At the HSE06 (partly with r2SCAN force constants) + T-matrix and Boltzmann transport level, a Sc-for-C substitution in 3C-silicon carbide (F-43m) (charge state +1, Sc relaxed off-center, resembling an interstitial–vacancy pair, free-carrier scattering neglected) (remark: the same calculation in r2SCAN missed its lab check on dopants that give free carriers; the defect's scattering is probably a little low; may not be converged in the phonon mesh; from a small supercell, whose images affect the defect strongly) shows a concentration of defects at which the phonon thermal conductivity at room temperature falls by 10% of 2.4e+18 cm^-3 and a concentration of defects at which the phonon thermal conductivity at room temperature falls by 50% of 4e+19 cm^-3.